compound & symmetry & case & functional & mean atomic volume [Å3/atom] \\
\hline
Na2Ca4Te2Se3 & P-3m1 & - & r²SCAN+rVV10 & 27.9 \\
triclinic GeBPO6 & P1 & - & HSE06 & 11.0 \\
rhombohedral cesium copper phosphide (Cs3Cu3P2) & R-3m & - & r²SCAN & 28.9 \\
orthorhombic SrCuO2Br & Cmcm & - & r²SCAN+rVV10 & 18.8 \\
cubic Ta2VRe intermetallic & Fm-3m & no spin & r²SCAN & 15.9 \\
orthorhombic radium silver oxide (Ra2AgO3) & Immm & - & HSE06 & 19.5 \\
monoclinic C4O2N4S2 & C2/m & - & PBE+D3 & 14.4 \\
Th3NiIr2Ga3 & P-62m & - & r²SCAN & 20.2 \\
CsTaS3 & Cmc21 & no spin & r²SCAN & 31.0 \\
monoclinic sodium beryllium arsenide (Na2Be5As4) & Cm & - & PBE & 16.7 \\
cubic cesium rhodium phosphide (CsRh4P12) & Im-3 & - & PBE & 16.1 \\
tetragonal ordered BaMg0.5Hg0.5O2 & P4/mmm & - & r²SCAN+rVV10 & 18.0 \\